gaseous BClI, name: chloroiodoboron / PBE0-D3(BJ)//ωB97X-D3(BJ) (remark: not checked against measurements) / first vertical ionization energy: 8.33 eV / EA_v: 0.74 eV / AEA: 1.51 eV / vertical electron detachment energy of the anion: 2.39 eV
O in place of one Ir atom 0.3 Å below the Al/Ir-terminated IrAl(110) surface, O relaxes off the site / rev-vdW-DF2 (remark: this method missed its lab check on pure metals; metastable, as the impurity lies lower away from the site) / formation energy of substitutional O on the Ir site relative to H2O(g) − H2(g) and Ir(s): 1.22 eV / segregation energy E_seg with respect to the same type of site at a depth of 4.4 Å (negative if this site is favoured): -1.00 eV
bare C54-TiSi2(001), etch step SF6(g) → 3 F (each on 1 Ti) + SF3 (on 1 Si) (SF6 breaking its S-F bond), 1.57 nm² cell / r2SCAN+rVV10 (remark: not checked against measurements; no saddle was found; the surface is metastable, as it has a lower form) / ΔE‡ relative to the initial state: 0.00 eV
gaseous Ta(SH), name: (sulfanyl)tantalum / ωB97M-V//ωB97X-D3(BJ) (remark: a ground state's spin is unsure) / positive-ion energy change on relaxing from the neutral's geometry: -0.03 eV / energy change of the anion on relaxation from the neutral geometry: -0.07 eV
Ta at the Σ3(111)[1-10] symmetric tilt CTB of fcc Cu, substitutional at Cu site, 3.01 solute atoms/nm² / r²SCAN (remark: the solute's site lies off the boundary plane) / closest Ta-Cu approach: 2.53 Å / net atomic charge of the Ta solute from Bader analysis: 1.14 e / normal expansion relative to the clean grain boundary: 0.14 Å
amorphous form of In2O3, O atom (bonded to 3 In; 2.57 Å from the defect) at an O vacancy holding two H (charge 0; as two H on metals; the missing O was bonded to 4 In; nearest metals In at 2.0 Å, In at 2.2 Å, In at 2.3 Å, In at 2.6 Å and In at 3.7 Å) / LAK on r2SCAN geometries (remark: such values missed their lab check; a learned potential made the glass) / ¹⁷O QCC (C_Q): 4.04 MHz
Si, V_Si-V_Si pair, spin magnetic moments of 1 and 0 μB in charge states +1 and 0, respectively / HISS (remark: may be a broken-symmetry spin state) / mass-weighted structural difference ΔQ = (Σ mi ΔR_i²)^½ between charge states +1 and 0: 1.81 amu^½ Å / largest atomic displacement between the +1 and 0 charge states: 0.23 Å
H2O2-induced oxidation in water of the Ga–As linkage in a Ga(OH)2(H2O)–AsH2 cluster representing GaAs, 3 additional explicit water molecules, 1 M etchant, stepwise oxidation / ωB97M-V/SMD//B3LYP-D4 (remark: this method missed its lab check; B3LYP-D4 and ωB97M-V disagree, so the saddle may be misplaced; probably too high, as this functional overestimates saddles with a long O-O bond; the metal has fewer neighbors than in many solids, so may react far more easily than its film; the metal may hold too few waters; ωB97M-V's barriers on metals are below measured ones) / gas-phase electronic energy term in the Gibbs free energy barrier ΔG‡ at 25 °C: 159.3 kJ/mol / implicit solvation contribution to the free energy barrier at 25 °C: -29.6 kJ/mol / ΔZPE term of the free-energy barrier ΔG‡ at 25 °C: -10.8 kJ/mol / thermal enthalpy contribution to the Gibbs free energy of activation at 25 °C: 1.9 kJ/mol / ΔG‡ − ΔH‡ at 25 °C (entropic term, −TΔS‡): -3.8 kJ/mol
CH3NHCHCH2(a) → CH3NHCCH2(a) + H(a) on the Ru(0001) facet / rev-vdW-DF2 (remark: this method missed its lab check) / activation barrier relative to the adsorbed reactant: 0.33 eV / TS energy vs. gas-phase reactant: -1.77 eV
free pair of neutral boron and carbon atoms, lowest-energy state found, ratio of the interatomic potential to the unscreened nuclear repulsion / scalar-relativistic r2SCAN (remark: not checked against measurements) / Coulomb screening function at an internuclear distance of 0.6 Å: 0.0817 / Coulomb screening function at an internuclear distance of 0.7 Å: 0.0581 / Coulomb screening function at an internuclear distance of 0.8 Å: 0.0370 / Coulomb screening function at an internuclear distance of 0.9 Å: 0.0198 / Coulomb screening function at an internuclear distance of 1 Å: 0.00672 / Coulomb screening function at an internuclear distance of 1.1 Å: -0.00278
a-In–Ga–Zn–O with cation ratio In:Ga:Zn = 1:2:1, O atom (bonded to 3 Ga and 1 Zn; 2.78 Å from the defect) at an O vacancy (charge +2; the missing O was bonded to 3 Ga; nearest metals Ga at 2.0 Å, Ga at 2.1 Å, Ga at 2.2 Å, Zn at 2.7 Å and Zn at 3.1 Å) / r²SCAN (remark: not checked against measurements; a learned potential made the glass; without the cell's charged background, about 0.2 eV higher per unit of positive charge; with the core hole its sign may differ) / initial-state oxygen 1s core-electron binding energy minus its mean value in the film without defects: -0.19 eV / initial-state O 1s core-level binding energy shift relative to the same atom in the defect-free structure: -0.14 eV
β-Si3N4, O_N-V_Si pair, most stable geometry for each charge state / r²SCAN (remark: not checked against measurements) / defect relaxation volume in charge state -3 at EF = E_VBM: 4.2 Å3 / relaxation volume of the defect with charge -3, electron chemical potential at the CBM: -2.7 Å3 / biaxial strain coefficient of the formation energy ((001) plane, tensile strain positive) in charge state -3, Fermi energy at the valence-band maximum: -49 meV/% / strain sensitivity of the defect formation energy under [100] uniaxial tensile stress, signed minimum over orientations (q = -3, Fermi level at VBM): -74 meV/% / strain coefficient of the formation energy (tension positive) for uniaxial loading along [100] with free lateral relaxation, most positive over orientations, charge -3, Fermi level at EV: 45 meV/%